DFT results

Compound  Symmetry  Case  Functional  Result  observed
chalcopyrite ZnSnAs2  I-42d  -2.4% uniaxial strain along [001]  hybrid DFT (HSE06)  calculated direct band gap 0.605 eV; strain energy per atom 2.875 meV per atom; uniaxial tensile stress (negative in compression) -1.482 GPa  unstrained ZnSnAs2 (I-42d): band gap 0.73 eV
V₃WRu₂ intermetallic  P4/mmm  -  DFT-PBEsol  C33 447.7 GPa; C44 104.1 GPa; direction-averaged Drude plasma frequency 3.902 eV; Drude plasma frequency for light polarized in the basal plane 4.089 eV; bare c-axis plasma frequency ω_p,c 3.500 eV; orientationally averaged ρλ figure of merit 10.97 10⁻¹⁶ Ω m²  -